crystal, symmetry, system, method, remark, result
YRuB₂, #62, "r2SCAN structure, axes b < a < c", PBEsol + Boltzmann transport with a constant relaxation time, the same calculation in r2SCAN missed its lab check on Hall coefficients for a constant mean free path, ordinary weak-field Hall coefficient at 295 K (negative if electron-like) (field along a) 5.63 ×10⁻¹⁰ m³/C; ordinary weak-field Hall coefficient at 295 K (negative if electron-like) (field along b) 5.57 ×10⁻¹⁰ m³/C; ordinary weak-field Hall coefficient at 295 K (negative if electron-like) (field along c) 5.13 ×10⁻¹⁰ m³/C; ordinary weak-field Hall coefficient at 295 K (negative if electron-like) (averaged over directions) 5.44 ×10⁻¹⁰ m³/C
CrB-type CaSi, -, axes c < a < b, PBEsol + Boltzmann transport with electron-phonon scattering, the same calculation in r2SCAN missed its lab check on Hall coefficients for a constant mean free path; so anisotropic that a polycrystal's value can lie far from the mean, ordinary weak-field Hall coefficient at 295 K (negative if electron-like) (field along a) -9.86 ×10⁻¹⁰ m³/C; ordinary weak-field Hall coefficient at 295 K (negative if electron-like) (field along b) 6.34 ×10⁻¹⁰ m³/C; ordinary weak-field Hall coefficient at 295 K (negative if electron-like) (field along c) 0.085 ×10⁻¹⁰ m³/C; ordinary weak-field Hall coefficient at 295 K (negative if electron-like) (averaged over directions) -1.14 ×10⁻¹⁰ m³/C; phonon-limited Hall mobility at 295 K (from the means over directions) 3.7 cm²/(V s)
SrNi2P2, I4/mmm, r2SCAN structure, r²SCAN + Boltzmann transport with a constant relaxation time, this method missed its lab check on Hall coefficients for a constant mean free path; a component's sign depends on the scattering that is assumed; so anisotropic that a polycrystal's value can lie far from the mean, ordinary weak-field Hall coefficient at 295 K (negative if electron-like) (field along a) 0.593 ×10⁻¹⁰ m³/C; ordinary weak-field Hall coefficient at 295 K (negative if electron-like) (field along c) -0.403 ×10⁻¹⁰ m³/C; ordinary weak-field Hall coefficient at 295 K (negative if electron-like) (averaged over directions) 0.261 ×10⁻¹⁰ m³/C
Na3B20, Cmmm, "r2SCAN structure, axes c < a < b", PBEsol + Boltzmann transport with a constant mean free path, the same calculation in r2SCAN missed its lab check; a component's sign depends on the scattering that is assumed; so anisotropic that a polycrystal's value can lie far from the mean, ordinary weak-field Hall coefficient at 295 K (negative if electron-like) (field along a) 34.7 ×10⁻¹⁰ m³/C; ordinary weak-field Hall coefficient at 295 K (negative if electron-like) (field along b) 9.57 ×10⁻¹⁰ m³/C; ordinary weak-field Hall coefficient at 295 K (negative if electron-like) (field along c) -0.966 ×10⁻¹⁰ m³/C; ordinary weak-field Hall coefficient at 295 K (negative if electron-like) (averaged over directions) 14.4 ×10⁻¹⁰ m³/C
LuAuAl, #189, r2SCAN structure, LAK + Boltzmann transport with a constant mean free path, the same calculation in r2SCAN missed its lab check; so anisotropic that a polycrystal's value can lie far from the mean, ordinary weak-field Hall coefficient at 295 K (negative if electron-like) (field along a) 1.83 ×10⁻¹⁰ m³/C; ordinary weak-field Hall coefficient at 295 K (negative if electron-like) (field along c) 9.14 ×10⁻¹⁰ m³/C; ordinary weak-field Hall coefficient at 295 K (negative if electron-like) (averaged over directions) 4.27 ×10⁻¹⁰ m³/C
NiAs-type ScTe, P63/mmc, -, PBEsol + Boltzmann transport with electron-phonon scattering, "the same calculation in r2SCAN missed its lab check on Hall coefficients for a constant mean free path; without dispersion, so weakly bound layers or chains may lie too far apart; so anisotropic that a polycrystal's value can lie far from the mean", ordinary weak-field Hall coefficient at 295 K (negative if electron-like) (field along a) -0.330 ×10⁻¹⁰ m³/C; ordinary weak-field Hall coefficient at 295 K (negative if electron-like) (field along c) 5.61 ×10⁻¹⁰ m³/C; ordinary weak-field Hall coefficient at 295 K (negative if electron-like) (averaged over directions) 1.65 ×10⁻¹⁰ m³/C; phonon-limited Hall mobility at 295 K (from the means over directions) 3.6 cm²/(V s)
D024 TiPt₃, #194, r2SCAN structure, r²SCAN + spin-orbit coupling + Boltzmann transport with a constant relaxation time, the same calculation in r2SCAN missed its lab check on Hall coefficients for a constant mean free path, ordinary weak-field Hall coefficient at 295 K (negative if electron-like) (field along a) 60.6 ×10⁻¹⁰ m³/C; ordinary weak-field Hall coefficient at 295 K (negative if electron-like) (field along c) 201 ×10⁻¹⁰ m³/C; ordinary weak-field Hall coefficient at 295 K (negative if electron-like) (averaged over directions) 107 ×10⁻¹⁰ m³/C
hexagonal ScRuSi, -, r2SCAN structure, LAK + Boltzmann transport with a constant relaxation time, the same calculation in r2SCAN missed its lab check on Hall coefficients for a constant mean free path; the mean Hall coefficient's sign depends on the scattering that is assumed; so anisotropic that a polycrystal's value can lie far from the mean, ordinary weak-field Hall coefficient at 295 K (negative if electron-like) (field along a) 8.28 ×10⁻¹⁰ m³/C; ordinary weak-field Hall coefficient at 295 K (negative if electron-like) (field along c) 24.5 ×10⁻¹⁰ m³/C; ordinary weak-field Hall coefficient at 295 K (negative if electron-like) (averaged over directions) 13.7 ×10⁻¹⁰ m³/C
NbRh3, Pm-3m, r2SCAN structure, r²SCAN + Boltzmann transport with a constant mean free path, "this method missed its lab check; the bands' parts of the mean Hall coefficient nearly cancel, so unequal scattering could change even its sign", ordinary weak-field Hall coefficient at 295 K (negative if electron-like) 0.959 ×10⁻¹⁰ m³/C
Mg2TiIr5B2, P4/mbm, r2SCAN structure, LAK + Boltzmann transport with a constant relaxation time, the same calculation in r2SCAN missed its lab check on Hall coefficients for a constant mean free path; the mean Hall coefficient's sign depends on the scattering that is assumed; so anisotropic that a polycrystal's value can lie far from the mean, ordinary weak-field Hall coefficient at 295 K (negative if electron-like) (field along a) 4.54 ×10⁻¹⁰ m³/C; ordinary weak-field Hall coefficient at 295 K (negative if electron-like) (field along c) -12.2 ×10⁻¹⁰ m³/C; ordinary weak-field Hall coefficient at 295 K (negative if electron-like) (averaged over directions) -1.05 ×10⁻¹⁰ m³/C
Nb₅N₆, #193, r2SCAN structure, HSE06 + Boltzmann transport with a constant relaxation time, the same calculation in r2SCAN missed its lab check on Hall coefficients for a constant mean free path; a component's sign depends on the scattering that is assumed, ordinary weak-field Hall coefficient at 295 K (negative if electron-like) (field along a) -7.69 ×10⁻¹⁰ m³/C; ordinary weak-field Hall coefficient at 295 K (negative if electron-like) (field along c) -0.268 ×10⁻¹⁰ m³/C; ordinary weak-field Hall coefficient at 295 K (negative if electron-like) (averaged over directions) -5.22 ×10⁻¹⁰ m³/C
SrAu3Al2, Pnma, "r2SCAN structure, axes b < c < a", LAK + Boltzmann transport with a constant mean free path, the same calculation in r2SCAN missed its lab check; a component's sign depends on the scattering that is assumed, ordinary weak-field Hall coefficient at 295 K (negative if electron-like) (field along a) -0.423 ×10⁻¹⁰ m³/C; ordinary weak-field Hall coefficient at 295 K (negative if electron-like) (field along b) -4.44 ×10⁻¹⁰ m³/C; ordinary weak-field Hall coefficient at 295 K (negative if electron-like) (field along c) -5.64 ×10⁻¹⁰ m³/C; ordinary weak-field Hall coefficient at 295 K (negative if electron-like) (averaged over directions) -3.50 ×10⁻¹⁰ m³/C